PBEsol predicts that BaNi$_2$Si in R3m, rhombohedral (remark: doubtful) has an average v$_F$ of 3.351 10⁵ m/s.
WC predicts that HgZn$_2$Cd$_2$STe$_4$ in P1, triclinic (P1 ordering, 56% unlike pairs) has an effective mass of electrons of 0.05 m0.
optPBE-vdW gives LaOsSbO$_6$ in P312, trigonal (remark: doubtful) a reciprocal of the direction-averaged inverse hole effective mass of 2.170 m0.
PBEsol predicts that FeRuGa in P2$_1$/m, monoclinic has a V/N of 12.6 Å³/atom.
HISS predicts that Eu$_2$Pt$_6$Si in C2/m, monoclinic has a calculated electronic band gap of 0.00 eV.
PBEsol gives Cs$_2$AuAs in Cmcm, orthorhombic a speed of sound (shear waves, polycrystal) of 0.978 km s⁻¹ and a Debye temperature from elastic constants of 99.86 K.
PET-OMat-S (machine-learned potential) gives Hf$_3$Ti$_3$CoSb$_2$ in P$\bar{6}$2m, hexagonal (remark: without LO-TO splitting) an ω$_{max}$(Γ) of 226 cm⁻¹.
PBEsol gives TiMnCoGa in F$\bar{4}$3m, cubic ((001) plane strained biaxially by -1.6%) a V/N of 11.9 Å³/atom.